First-principles data

We ran r²SCAN on GaTa2 in I4/mmm, #139 and found that its elastic constant C13 is 119.8 GPa, its elastic constant C33 is 336.1 GPa, its elastic constant C44 is 100.4 GPa and its Poisson's ratio (Hill average) is 0.315.
When Ti2SiCrC4 in P3m1, #156 is calculated with GGA-PBEsol, the elastic constant C13 is 127.5 GPa, the elastic constant C33 is 298.5 GPa, the elastic constant C44 is 37.88 GPa, the largest spin moment on one atom is 1.416 μB, the Poisson's ratio (Hill average) is 0.356 and the longitudinal speed of sound in a polycrystal is 8.124 km/s.
We ran HSE on TaAu in P4/mmm and found that its elastic constant C13 is 156.2 GPa, its elastic constant C33 is 318.4 GPa, its elastic constant C44 is 124.7 GPa, its Poisson's ratio (Hill average) is 0.322, its longitudinal speed of sound in a polycrystal is 4.223 km/s and its transverse speed of sound in a polycrystal is 2.166 km/s.
We ran GGA-PBEsol on FeC4N6 in P4_2/mnm, #136 and found that its elastic constant C13 is 102.1 GPa, its elastic constant C33 is 289.5 GPa, its elastic constant C44 is 22.97 GPa and its Poisson's ratio (Hill average) is 0.372.